Crystal  Case  Functional  Result
triply charged cation [In(C₂H₃N₃)(H₂O)₅]³⁺ in water  octahedral, singlet, ligand bound by 1 ring N, protonated at ring N; ligand, in any protonation state: 1,2,4-triazole  B3LYP-D4/C-PCM with no outer waters  In–N(ring) bond length 2.194 angstrom; shortest In–Ow bond distance 2.203 angstrom; longest In–O(H2O) bond 2.220 angstrom
aqueous [In(C3H4N2)(OH)(H2O)4]²⁺  octahedral, singlet, ligand bound by 1 ring N, protonated at ring N; ligand, in any protonation state: pyrazole  B3LYP-D4/C-PCM with no outer waters  In–N(ring) bond length 2.209 angstrom; In–OH bond length 2.064 angstrom; shortest In–Ow bond distance 2.237 angstrom; longest In–O(H2O) bond 2.263 angstrom
triply charged cation [In(C₁₀H₈N₂)(H₂O)₄]³⁺ in water  octahedral, singlet, ligand bound by 2 ring N; ligand, in any protonation state: 2,2′-bipyridine  B3LYP-D4/C-PCM with no outer waters  In–N(ring) bond length 2.215 angstrom; shortest In–Ow bond distance 2.213 angstrom; longest In–O(H2O) bond 2.235 angstrom
[In(C₆H₄N₃)(H₂O)₆]²⁺(aq)  pentagonal bipyramidal, singlet, ligand bound by 1 ring N; ligand, in any protonation state: benzotriazole  B3LYP-D4/C-PCM with no outer waters  In–N(ring) bond length 2.149 angstrom; shortest In–Ow bond distance 2.200 angstrom; longest In–O(H2O) bond 2.352 angstrom